First-principles data

As measured, CsI (Pm-3m) has an electron mass of 0.42 m_e (CsCl type, band mass, not polaron mass).
Q: What does PBEsol+D3(BJ) give for B2 CsI?
A: The electron band mass is 0.46 m_0.

Task: estimate the BLYP result for Ge3HfF10 in Pmmm.
Answer: electron band mass 0.56 m_0

Task: estimate the DFT-PBE result for Br4CMg4 in I4/mmm (at 1.5 GPa).
Answer: electron band mass 0.13 m_0

Q: What does DFT-PBE give for ordered W0.5Mo0.5O3 in P4/n (+1% equibiaxial strain in (001)) (remark: doubtful: the gap is so narrow that the bands may be inverted)?
A: The electron band mass is 0.23 m_0.

Q: What does DFT-r2SCAN give for CdS2Se2Zn3 in R3m?
A: The electron band mass is 0.15 m_0.

Q: What does DFT-r2SCAN give for Ga5PAs4 in Cm?
A: The electron band mass is 0.07 m_0.

Task: estimate the PBE+D3(BJ) result for Mo2SSe2Te in Cm (+2.4% [001] uniaxial strain).
Answer: electron band mass 0.64 m_0

Q: What does DFT-r2SCAN give for alpha-Mg2O4Si (at 5 GPa)?
A: The electron band mass is 0.43 m_0.

Q: What does PBE+D3 give for Na3RbF4 in Pm-3m?
A: The electron band mass is 1.11 m_0.

Q: What does DFT-PBEsol give for Al2CaO6Zr in R32?
A: The electron band mass is 1.79 m_0.

Q: What does DFT (LDA) give for ordered Ge0.375Si0.625 in Cm (remark: doubtful)?
A: The electron band mass is 0.26 m_0.

Task: estimate the DFT-PBEsol result for ordered Hf0.5Zr0.5O2 in R-3m.
Answer: electron band mass 0.84 m_0

Q: What does GLLB-SC give for Ge2SbScTe5 in P3m1?
A: The electron band mass is 0.67 m_0.

Task: estimate the GFN1-xTB (tight binding) result for B2NP in P3m1.
Answer: electron band mass 0.74 m_0

Task: estimate the DFT-PBE result for cubic OSZr.
Answer: electron band mass 0.96 m_0

Q: What does PBE+D3(BJ) give for AgSbBr4 in P3m1?
A: The electron band mass is 2.17 m_0.